PBE+D3(BJ) gives a sheet of SbI3 an ionization potential of 6.03 eV.
HSEsol gives a sheet of GaSbSe3 (remark: doubtful) an ionization potential of 5.87 eV.
PBEsol+SOC gives a sheet of SnTi2ZrS8 (+2% in-plane biaxial strain) an ionization potential of 6.31 eV.
r²SCAN predicts that a sheet of BiSbSTe2 (remark: doubtful) has an ionization potential of 6.11 eV.
HSE predicts that a sheet of HfNBr has an ionization potential of 6.89 eV.
GGA-PBEsol predicts that a sheet of BiMnSbS4 (remark: doubtful) has an ionization potential of 5.18 eV.
r²SCAN gives a sheet of BiAs3Se3Te3 (remark: doubtful) an ionization potential of 5.33 eV.
HSE predicts that a sheet of BiZnSbTe4 has an ionization potential of 4.99 eV.
PBE+D3 gives a sheet of Al2SeS (-1.5% biaxial strain in its plane) (remark: doubtful) an ionization potential of 6.10 eV.
GGA-PBE gives a sheet of ordered SiAs0.5P0.5 (+4% in-plane biaxial strain) (remark: doubtful) an ionization potential of 5.64 eV.
GGA-PBE gives a sheet of InOCl an ionization potential of 7.66 eV.
RPBE predicts that a sheet of NaSbSeTe (+1.2% uniaxial strain along the shortest lattice vector) has an ionization potential of 5.00 eV.
r²SCAN+rVV10 predicts that a sheet of PtZrS4 (on the lattice of HfZrS4) has an ionization potential of 6.62 eV.
PBE+D3(BJ) gives a sheet of GeSSe (remark: doubtful) an ionization potential of 5.92 eV.
LDA predicts that a sheet of TlBr (+1.6% in-plane biaxial strain) has an ionization potential of 5.53 eV.
WC+SOC predicts that a sheet of HfSSe has an ionization potential of 5.71 eV.